Calculated properties

the aqueous cleavage of the Sn-O bond of Sn(CH3)2(OH)-OSn(OH)2CH3 (a cluster model of a tin-oxo resist) by OH⁻, 3 further explicit waters, etchant at 1 mol/L, hydrolysis by PBE0-D3(BJ)/SMD//B3LYP-D4 (remark: this method missed its lab check; rough, as its top isn't a saddle; the metal has fewer neighbors than in many solids, so may react far more easily than its film; the metal may hold too few waters; ωB97M-V's barriers on metals are below measured ones; forms with a further bridge, which can be much lower, were left out) -> activation free energy at 25 °C (largest rise from the reactants or any earlier minimum) 11.0 kJ/mol, log10 of the reaction rate per bond in 1/s from the Eyring equation at 25 °C with 1 M etchant 10.9
4H-SiC (P63mc), Mg on Si's site next to N on C's site, in its lowest form at each charge by HSE06 hybrid DFT (remark: not checked against measurements) -> min eig(Pij), elastic dipole tensor, q = -1, EF − E_VBM = 0 (positive for expansion) 5.1 eV, middle of the three eigenvalues of the elastic dipole P, charge state q = -1, Fermi level pinned at the VBM, P > 0 for expansion 6.1 eV, maximum principal elastic dipole, charge -1, EF − E_VBM = 0 (positive for expansion) 8.0 eV